Calculated properties

Si migration in bulk Al
functional: PBEsol
remark: the same calculation in r2SCAN missed its lab check
migration barrier of the Si_Al–V_Al complex: 0.57 eV